| crystal | case | functional | remark | change in adsorption energy relative to the clean surface (positive = weaker binding) [eV] |
|---|---|---|---|---|
| NH3* on Ru(10-15) at an acac precoverage of 1.8 nm⁻² | 1.69 nm² cell, acac: acetylacetonate | r2SCAN+rVV10//rev-vdW-DF2 | the same calculation in rev-vdW-DF2 missed its lab check on clean surfaces; the clean surface's cell may differ in width | -0.35 |